SrTaO2N (space group Cc) by r²SCAN -> Sr-projected ⟨ωph⟩ 129 1/cm, Ta-projected ⟨ωph⟩ 180 1/cm, O-projected ⟨ωph⟩ 394 1/cm, N-projected ⟨ωph⟩ 517 1/cm
CaAl₂C₂ (space group P3̄m1) by r²SCAN -> Ca-projected ⟨ωph⟩ 220 1/cm, Al-projected ⟨ωph⟩ 377 1/cm, C-projected ⟨ωph⟩ 539 1/cm
cubic quadruple perovskite SrMn₇O₁₂ by r2SCAN+U -> Sr-projected ⟨ωph⟩ 155 1/cm, Mn-projected ⟨ωph⟩ 272 1/cm, O-projected ⟨ωph⟩ 396 1/cm
CuTa2F12 (space group P-1) by r2SCAN+rVV10 -> Cu-projected ⟨ωph⟩ 215 1/cm, Ta-projected ⟨ωph⟩ 177 1/cm, F-projected ⟨ωph⟩ 324 1/cm
beta-CdUO₄ by r²SCAN -> Cd-projected ⟨ωph⟩ 129 1/cm, U-projected ⟨ωph⟩ 159 1/cm, O-projected ⟨ωph⟩ 375 1/cm
BaVO₂(AsO₄) (space group P2₁/c) by r²SCAN -> Ba-projected ⟨ωph⟩ 93 1/cm, V-projected ⟨ωph⟩ 365 1/cm, As-projected ⟨ωph⟩ 324 1/cm, O-projected ⟨ωph⟩ 450 1/cm
Al₂CrS₄ (space group P1̄) by r²SCAN -> Al-projected ⟨ωph⟩ 280 1/cm, Cr-projected ⟨ωph⟩ 157 1/cm, S-projected ⟨ωph⟩ 263 1/cm
MgNiF5 (space group P21/c) by r2SCAN+U -> Mg-projected ⟨ωph⟩ 306 1/cm, Ni-projected ⟨ωph⟩ 330 1/cm, F-projected ⟨ωph⟩ 318 1/cm
MgHgZn₂Se₄ (space group I4̄2m) by r2SCAN+rVV10 -> Mg-projected ⟨ωph⟩ 257 1/cm, Hg-projected ⟨ωph⟩ 62 1/cm, Zn-projected ⟨ωph⟩ 142 1/cm, Se-projected ⟨ωph⟩ 152 1/cm
perovskite SrIrO₃ by r²SCAN -> Sr-projected ⟨ωph⟩ 144 1/cm, Ir-projected ⟨ωph⟩ 175 1/cm, O-projected ⟨ωph⟩ 386 1/cm
Ni2FeSbO6 (space group R3) by r2SCAN+U -> Ni-projected ⟨ωph⟩ 231 1/cm, Fe-projected ⟨ωph⟩ 242 1/cm, Sb-projected ⟨ωph⟩ 238 1/cm, O-projected ⟨ωph⟩ 462 1/cm
Sr2ZnScO5 (space group Cmc21) by r²SCAN -> Sr-projected ⟨ωph⟩ 143 1/cm, Zn-projected ⟨ωph⟩ 176 1/cm, Sc-projected ⟨ωph⟩ 219 1/cm, O-projected ⟨ωph⟩ 349 1/cm
wurtzite-stannite Cu₂CdGeS₄ by r²SCAN -> Cu-projected ⟨ωph⟩ 114 1/cm, Cd-projected ⟨ωph⟩ 97 1/cm, Ge-projected ⟨ωph⟩ 204 1/cm, S-projected ⟨ωph⟩ 268 1/cm
ThCr2Si2-type SrCo₂Si₂ (space group I4/mmm) by r²SCAN -> Sr-projected ⟨ωph⟩ 133 1/cm, Co-projected ⟨ωph⟩ 229 1/cm, Si-projected ⟨ωph⟩ 321 1/cm
BaTe3O7 (space group P21/c) by r²SCAN -> Ba-projected ⟨ωph⟩ 77 1/cm, Te-projected ⟨ωph⟩ 179 1/cm, O-projected ⟨ωph⟩ 405 1/cm
Mn2FeGe5 (space group P-4n2) by r²SCAN -> Mn-projected ⟨ωph⟩ 221 1/cm, Fe-projected ⟨ωph⟩ 207 1/cm, Ge-projected ⟨ωph⟩ 159 1/cm
Nb3Ga2 (space group P4/mbm) by r²SCAN -> Nb-projected ⟨ωph⟩ 183 1/cm, Ga-projected ⟨ωph⟩ 212 1/cm
YAl (space group Cmcm) by r²SCAN -> Y-projected ⟨ωph⟩ 117 1/cm, Al-projected ⟨ωph⟩ 236 1/cm
CaNi₂O₃(O₂) (space group Pmmn) by r2SCAN+U -> Ca-projected ⟨ωph⟩ 208 1/cm, Ni-projected ⟨ωph⟩ 288 1/cm, O-projected ⟨ωph⟩ 439 1/cm
Ba₃NdRu₂O₉ (space group P6₃/m) by r²SCAN -> Ba-projected ⟨ωph⟩ 87 1/cm, Nd-projected ⟨ωph⟩ 157 1/cm, Ru-projected ⟨ωph⟩ 266 1/cm, O-projected ⟨ωph⟩ 373 1/cm
In₃CrO₆ (space group R3̄) by r2SCAN+U -> In-projected ⟨ωph⟩ 176 1/cm, Cr-projected ⟨ωph⟩ 321 1/cm, O-projected ⟨ωph⟩ 442 1/cm
Ba₅Ir₂O₉ (space group P321) by r²SCAN -> Ba-projected ⟨ωph⟩ 102 1/cm, Ir-projected ⟨ωph⟩ 191 1/cm, O-projected ⟨ωph⟩ 378 1/cm
SrMg₂FeH₈ (space group P3̄m1) by r²SCAN -> Sr-projected ⟨ωph⟩ 112 1/cm, Mg-projected ⟨ωph⟩ 252 1/cm, Fe-projected ⟨ωph⟩ 281 1/cm, H-projected ⟨ωph⟩ 1081 1/cm
Yb₄OCl₆ (space group P6₃mc) by r²SCAN -> Yb-projected ⟨ωph⟩ 80 1/cm, O-projected ⟨ωph⟩ 395 1/cm, Cl-projected ⟨ωph⟩ 162 1/cm